* CdPb3Te4 (space group #47), ε_biax = -1% in the (001) plane: GFN1-xTB (tight binding) V/N 29.5 Å^3/atom
* TaAlBa2O6 (space group #225): DFT-r2SCAN static k value 24.3
* Sn2NiBa (space group #166), same cell size and shape as BaPdSn2: DFT-PBEsol ρ(300 K) 25.1 micro-ohm cm
* Mn2CoAl (space group F-43m), +1.5% biaxial strain in the (110) plane: PET-OMat-S+D3(BJ) (machine-learned potential) frequency of the lowest Γ-point optical mode (negative values denote imaginary frequencies) 228.2 1/cm
* ordered Cd0.2Mg0.4Zn0.4S0.2Te0.8 (space group #8): DFT-HSE06 maximum phonon frequency at Γ (simulation cell) 332.8 1/cm, alloy formation enthalpy from the Imm2 parent compounds CdZn4STe4 and CdMg4STe4 7.841 meV atom⁻¹
* HgGaBr4 (space group P-1), at 6 GPa: rVV10 (remark: without LO-TO splitting) highest phonon wavenumber at q = 0 (without LO–TO splitting) 290 1/cm
* ZrMo2O8 (space group C2/c), -2.25% uniaxial strain along [001]: LC-ωPBE calculated minimum direct energy gap 9.987 eV
* Zn4S2SeTe (space group P-4m2): DFT-r2SCAN V/N 22.4 Å^3/atom
* chalcopyrite ZnGeAs2 (space group #122), (001) plane strained biaxially by +3.6%, remaining dimensions unchanged: DFT-r2SCAN frequency of the lowest Γ-point optical mode (negative values denote imaginary frequencies) 77.76 1/cm
* AlZnRhIr (space group #216): DFT-r2SCAN V/N 13.3 Å^3/atom
* TiO2-II (space group #60), (001) plane strained biaxially by -1.5%, remaining dimensions unchanged: DD-r2SCANH calculated minimum direct energy gap 4.439 eV; vs experiment: unstrained TiO2 (anatase, I41/amd): smallest direct gap = 3.5 eV
* ordered Zr0.5Ti0.5V2Mo3 (space group #12): DFT-r2SCAN a-axis lattice constant 9.021 Å, b 6.218 Å, cell parameter along the c axis 6.889 Å, crystallographic density D_x 8.359 g/cm3, mean nearest-neighbour distance 2.608 Å, conventional unit-cell parameter β 109.2 deg